Calculated properties

Calculations on Cd2Ga2Sn3 (C2/c) (P-1 order with 75% unlike pairs) with HSE06 hybrid DFT (remark: doubtful: it includes the strain energy of another functional's geometry) yield a configurational energy relative to the ordered P-1 structure containing 50% unlike pairs of -0.394 meV per atom.